Si, Te–Te defect pair (TeSi–TeSi), M_tot = 1 μ_B at q = +1, M_tot = 0 μ_B at q = 0
functional: HSE06
remark: depends on the cell's size
mass-weighted displacement ΔQ between the charge states (+1/0): 0.84 amu^½ Å
largest displacement of an atom between the charge states (+1/0): 0.05 Å

m-ZrO₂, Ba-for-Zr substitution (BaZr), M_tot = 0 μ_B at q = 0, M_tot = 1 μ_B at q = -1
functional: r2SCAN
remark: one charge is never the lowest (negative U)
mass-weighted displacement ΔQ between the charge states (0/-1): 4.70 amu^½ Å
largest displacement of an atom between the charge states (0/-1): 0.52 Å

monoclinic HfO₂, Y–H defect pair (Y_{Hf}–Hᵢ), net magnetization 1 μB (q = -1), 0 μB (q = -2), metastable geometry for q = -1
functional: DD-r2SCAN
remark: one charge is never the lowest (negative U); the pair isn't bound at some charges
mass-weighted displacement ΔQ between the charge states (-1/-2): 4.01 amu^½ Å
largest displacement of an atom between the charge states (-1/-2): 0.48 Å

oxygen interstitial near the heterointerface of an amorphous ZrO₂ film on amorphous Al₂O₃, 5.3 Å inside a-ZrO₂ from interface 1, Zr coordination number 3 (q = +2) and 3 (q = -2)
functional: HSE06
remark: one site in one model; the glass itself may hold the carrier; the defect moves or rebonds away from this site; not converged with the cell's size; its depth differs with its charge; this method missed its lab check; includes rebonding
mass-weighted displacement ΔQ between the charge states (+2/0): 16.8 amu^½ Å

MgO (space group Fm-3m), Cu on Mg's site, net spin 2 μB at charge +1 and 1 μB at charge 0
functional: HISS
mass-weighted displacement ΔQ between the charge states (+1/0): 1.35 amu^½ Å
largest displacement of an atom between the charge states (+1/0): 0.17 Å

HfZrO4 (space group Pc), Mg on Hf's site next to interstitial H, net spin 0 μB at charge +1 and 1 μB at charge 0
functional: r2SCAN
remark: one charge is never the lowest (negative U)
mass-weighted displacement ΔQ between the charge states (+1/0): 5.44 amu^½ Å
largest displacement of an atom between the charge states (+1/0): 0.92 Å

β-Si₃N₄ (space group P6₃/m), O–H defect pair (O_{N}–Hᵢ), N sublattice position coordinated by 3 Si atoms, mean separation 1.73 Å, total spin magnetization 1 μB (charge state -1), 0 μB (charge state -2), metastable state of the -2 defect
functional: HSE06
remark: one charge is never the lowest (negative U); the pair isn't bound at some charges
mass-weighted displacement ΔQ between the charge states (-1/-2): 2.64 amu^½ Å
largest displacement of an atom between the charge states (-1/-2): 0.28 Å

alpha-quartz SiO₂ (space group P3₂21), C–H defect pair (C_{Si}–Hᵢ), net magnetization 0 μB (q = +1), 1 μB (q = 0), metastable geometry for q = +1
functional: HSE06
remark: it has rearranged away from the named sites; one charge is never the lowest (negative U)
mass-weighted displacement ΔQ between the charge states (+1/0): 2.71 amu^½ Å
largest displacement of an atom between the charge states (+1/0): 0.61 Å

tetragonal rutile SnO₂, O-site vacancy (VO), M_tot = 0 μ_B at q = +2, M_tot = 1 μ_B at q = +1
functional: HISS
mass-weighted displacement ΔQ between the charge states (+2/+1): 3.15 amu^½ Å
largest displacement of an atom between the charge states (+2/+1): 0.15 Å

an O vacancy near the interface of SiO2 on Si(111), 2.4 Å into the amorphous SiO2 from interface 1, at a site bonded to 2 Si
functional: HSE06
remark: one site in one model; a metastable level; the carrier is trapped on other atoms nearby; its rebonding leaves an atom further out short of a bond; this method missed its lab check
mass-weighted displacement ΔQ between the charge states (+2/+1): 2.2 amu^½ Å

rutile GeO₂, Pt-for-Ge substitution (PtGe), M_tot = 1 μ_B at q = +1, M_tot = 0 μ_B at q = 0
functional: r2SCAN
mass-weighted displacement ΔQ between the charge states (+1/0): 0.74 amu^½ Å
largest displacement of an atom between the charge states (+1/0): 0.04 Å

ZnSe, As-for-Se substitution (AsSe), M_tot = 0 μ_B at q = +1, M_tot = 1 μ_B at q = 0
functional: HSE06
mass-weighted displacement ΔQ between the charge states (+1/0): 12.83 amu^½ Å
largest displacement of an atom between the charge states (+1/0): 0.77 Å

sinoite (Si₂N₂O), Sb-for-Si substitution (SbSi), M_tot = 0 μ_B at q = +1, M_tot = 1 μ_B at q = 0
functional: DD-r2SCAN
mass-weighted displacement ΔQ between the charge states (+1/0): 4.25 amu^½ Å
largest displacement of an atom between the charge states (+1/0): 0.55 Å

GaN, In–Zn defect pair (InGa–ZnGa), M_tot = 1 μ_B at q = 0, M_tot = 0 μ_B at q = -1
functional: DD-r2SCAN
mass-weighted displacement ΔQ between the charge states (0/-1): 1.69 amu^½ Å
largest displacement of an atom between the charge states (0/-1): 0.14 Å

4H-SiC (space group P63mc), C on Si's site next to Mg on Si's site, on the quasi-cubic site of Si and the quasi-cubic site of Si, net spin 1 μB at charge -1 and 0 μB at charge -2
functional: HSE06
mass-weighted displacement ΔQ between the charge states (-1/-2): 0.78 amu^½ Å
largest displacement of an atom between the charge states (-1/-2): 0.07 Å

AlN, Ga–vacancy defect pair (GaAl–VAl), M_tot = 2 μ_B at q = +1, M_tot = 3 μ_B at q = 0
functional: HSE06
remark: may be a broken-symmetry spin state
mass-weighted displacement ΔQ between the charge states (+1/0): 0.93 amu^½ Å
largest displacement of an atom between the charge states (+1/0): 0.07 Å

alpha-Al₂O₃, N-for-O substitution (NO), M_tot = 1 μ_B at q = +4, M_tot = 0 μ_B at q = +3
functional: r2SCAN
remark: it has rearranged away from the named sites; the same atoms are lower as another defect; an unsure charge correction; one charge would lose its carrier to a band
mass-weighted displacement ΔQ between the charge states (+4/+3): 1.77 amu^½ Å
largest displacement of an atom between the charge states (+4/+3): 0.22 Å

O atom in an interstitial position near the boundary between monoclinic HfO₂(001) and amorphous SiO₂, 5.1 Å into the monoclinic HfO2 from interface 2, bonded to 3 Hf + 1 O at charge +2, bonded to 3 Hf at charge -2
functional: HSE06
remark: one site in one model; a metastable level; the defect moves or rebonds away from this site; this method missed its lab check; includes rebonding
mass-weighted displacement ΔQ between the charge states (0/-1): 6.2 amu^½ Å

oxygen interstitial near the heterointerface of an amorphous ZrO₂ film on amorphous SiO₂, d = 0.8 Å from interface 1 into a-ZrO₂, bonding: 2 O (q = +2), 3 Zr (q = -2)
functional: HSE06
remark: one site in one model; a metastable level; the defect moves or rebonds away from this site; not converged with the cell's size; its depth differs with its charge; this method missed its lab check; includes rebonding
mass-weighted displacement ΔQ between the charge states (0/-1): 23.5 amu^½ Å

anatase TiO₂ (space group I4₁/amd), Mg-for-Ti substitution (MgTi), M_tot = 1 μ_B at q = -1, M_tot = 0 μ_B at q = -2
functional: HSE06
remark: one charge is never the lowest (negative U)
mass-weighted displacement ΔQ between the charge states (-1/-2): 2.63 amu^½ Å
largest displacement of an atom between the charge states (-1/-2): 0.22 Å

interstitial O near the interface of SiO₂ on the polar faces of 4H-SiC, interface 2 of SiO₂ on C-face 4H-SiC (0001̄), 4.9 Å into the 4H-SiC, coordinated by 1 C and 2 Si in charge state +2 and by 3 Si in charge state -2
functional: HSE06
remark: one site in one model; this method missed its lab check; includes rebonding
mass-weighted displacement ΔQ between the charge states (0/-2): 7.6 amu^½ Å

tetragonal SrTiO₃ (space group I4/mcm), Tc-for-Ti substitution (TcTi), M_tot = 1 μ_B at q = +2, M_tot = 2 μ_B at q = +1
functional: HISS
remark: depends on the cell's size; may include a distortion of the host itself
mass-weighted displacement ΔQ between the charge states (+2/+1): 1.67 amu^½ Å
largest displacement of an atom between the charge states (+2/+1): 0.11 Å

GaAs, Zr-for-Ga substitution (ZrGa), M_tot = 0 μ_B at q = +1, M_tot = 1 μ_B at q = 0
functional: r2SCAN
mass-weighted displacement ΔQ between the charge states (+1/0): 1.25 amu^½ Å
largest displacement of an atom between the charge states (+1/0): 0.03 Å

hexagonal La2O3 (space group P-3m1), Co on La's site, net spin 2 μB at charge -2 and 1 μB at charge -3
functional: DD-r2SCAN
remark: it has rearranged away from the named sites
mass-weighted displacement ΔQ between the charge states (-2/-3): 3.20 amu^½ Å
largest displacement of an atom between the charge states (-2/-3): 0.25 Å

diamond (C), substitutional Pt dopant (PtC), net magnetization 0 μB (q = 0), 1 μB (q = -1), metastable geometry for q = -1
functional: DD-r2SCAN
remark: the spin is unsure
mass-weighted displacement ΔQ between the charge states (0/-1): 0.92 amu^½ Å
largest displacement of an atom between the charge states (0/-1): 0.08 Å

ZnO, Na–vacancy defect pair (NaZn–VO), M_tot = 1 μ_B at q = 0, M_tot = 0 μ_B at q = -1
functional: r2SCAN
remark: one charge is never the lowest (negative U)
mass-weighted displacement ΔQ between the charge states (0/-1): 5.47 amu^½ Å
largest displacement of an atom between the charge states (0/-1): 0.40 Å